First-principles data

Formula & Symmetry & Theory & Result & experiment \\
\hline
tetragonal BaSnF4 (barium tetrafluorostannate) & P4/nmm & HSE06 & calculated direct band gap 4.51 eV; calculated SOC-corrected band gap 4.39 eV; calculated min. direct gap (incl. SOC) 4.50 eV & - \\
orthorhombic Sr2GaGeTe5 & Cmc2_1 & r2SCAN+rVV10 & Fermi-level DOS including spin-orbit effects 0.32 per eV per atom & - \\
monoclinic Ba2IrO4 & P2_1/c & r2SCAN & volume per atom 18 Å³ per atom & - \\
trigonal TbCrTeO6 & P-31c & r2SCAN+U shifted to the HSE06 gap & refractive index at 589 nm (E ⊥ c) 2.00; index of refraction along c at a wavelength of 589 nm 1.91 & - \\
tetragonal Zr3S & I-4 & r2SCAN & interband ε_2 at 0.5 eV 76; interband ε_2 at 0.75 eV 54; interband ε_2 at 1 eV 40; interband ε_2 at 1.25 eV 36; interband ε_2 at 1.5 eV 32; interband ε_2 at 2 eV 25 & - \\
MnGaGe & P4/nmm & r2SCAN & Mn 3d contribution to N(E_F) in states per eV per Mn atom 0.70; Ga 4s contribution to N(E_F) in states per eV per Ga atom 0.083; Ga 4p contribution to N(E_F) in states per eV per Ga atom 0.25; Ge 4s contribution to N(E_F) in states per eV per Ge atom 0.028; Ge 4p contribution to N(E_F) in states per eV per Ge atom 0.19 & - \\
tetragonal Ti4FePt5 & P4/mmm & r2SCAN & Ti 3d contribution to N(E_F) in states per eV per Ti atom 1.17; Fe 3d contribution to N(E_F) in states per eV per Fe atom 1.05; Pt 5d contribution to N(E_F) in states per eV per Pt atom 0.25 & - \\
trigonal Mn2Co3Ge & P-3m1 & r2SCAN & saturation magnetization 1.53 T; spin polarization ratio at the Fermi level 89 % & - \\
monoclinic Lu5Co4Si14 & P2_1/c & r2SCAN & saturation magnetization 0.040 T; spin polarization ratio at the Fermi level 25 % & - \\
orthorhombic Au4ZnAl2 & Pbam & r2SCAN & width of the photon-energy range with hyperbolic dispersion 0.00 eV; absorptive part ε_2 of the interband dielectric function averaged from 800 to 2500 nm 36 & - \\
tetragonal AgAlSe2 (silver aluminum selenide) & P-4m2 & r2SCAN + spin-orbit coupling & electronic band gap at the r2SCAN+SOC level 1.29 eV & AgAlSe2 (chalcopyrite, I-42d): band gap 2.55 eV \\
Zn(HSeO3)2·4H2O & C2/c & r2SCAN+rVV10 & m_e* (6° from a*) 2.1 mₑ; electron effective mass along [010] 5.3 mₑ; effective electron mass at 6° to the c direction 18 mₑ & - \\
Fr3NbF8 & I-42m & r2SCAN & volume per atom 20 Å³ per atom & - \\
CsTl2AcCl6 & R3 & r2SCAN+rVV10 & energy above the ground-state hull 94 meV per atom; cohesive energy (E_coh) 3.78 eV/atom; ρ 4.46 g/cm3; formation energy with SOC -2.018 eV/atom & - \\
tetragonal Ca2PtGe2 & P4/mbm & r2SCAN & magnitude of C_Q(Ge) 58.8 MHz; highest Ge NQR frequency 9.60 MHz & - \\
hexagonal Hf4ZnGeC2 & P-6m2 & r2SCAN & NN Hf–C separation 2.27 Å; NN Hf–Ge separation 2.85 Å; NN Hf–Zn separation 2.95 Å & - \\
monoclinic Sc2Mn3Co & C2/m & r2SCAN & Sc 3d PDOS per atom integrated over occupied states 2.0; centre of gravity of the occupied Sc 3d states with respect to the Fermi energy -1.64 eV; Mn 3d PDOS per atom integrated over occupied states 5.7; centre of gravity of the occupied Mn 3d states with respect to the Fermi energy -2.81 eV; Co 3d PDOS per atom integrated over occupied states 7.9; centre of gravity of the occupied Co 3d states with respect to the Fermi energy -1.70 eV & - \\
tetragonal Ba2LaAg2TaO8 & P4/mmm & r2SCAN & DOS at E_F 0.11 per eV per atom & - \\
RbTcO2F4 & P-421m & r2SCAN+rVV10 & CBM effective mass 40.00 mₑ & - \\
trigonal MnScInF6 & P312 & r2SCAN+U & mean atoms-in-molecules (AIM) charge on Mn 1.65 e; mean atoms-in-molecules (AIM) charge on Sc 2.24 e; mean atoms-in-molecules (AIM) charge on In 0.98 e; mean atoms-in-molecules (AIM) charge on F -0.81 e & - \\
monoclinic YBS3O12 & C2/c & r2SCAN & energy separation ΔE to the next valence band 0.00 eV & - \\
Yb2Cu(SO4)2(TeO3)2 & P-1 & r2SCAN & CBM effective mass 40.00 mₑ & - \\
trigonal AcZnPuO6 & P312 & r2SCAN+U & volume per atom 15 Å³ per atom & - \\
tetragonal tungsten bronze Ba3Nb5O15 & - & HSE06 & calculated band gap 0.0 eV & - \\